Simulation summary

[r2SCAN+rVV10] PZO (031) (Amm2): specific surface energy = 1.31 J/m^2
[r2SCAN] Mg3ZnGa8Sn4N16 (100) (I-4m2): specific surface energy = 1.86 J/m^2
[r2SCAN+rVV10] Y4RhAg (331) (F-43m): specific surface energy = 1.31 J/m^2
[r2SCAN] Lu2Au2Sn (210) (P4/mbm): specific surface energy = 1.22 J/m^2
[r2SCAN] Ca2HgN (10-12) (P63/mmc): specific surface energy = 0.63 J/m^2
[r2SCAN+rVV10] Ag2CdSiTe3Se (001) (Cm) (remark: may be polar): specific surface energy = 0.69 J/m^2
[r2SCAN] TiTaN (P2/m), (10-1) surface: specific surface energy = 2.82 J/m^2
[r2SCAN+rVV10] Zr2Be17 (01-11) (R-3m): specific surface energy = 2.88 J/m^2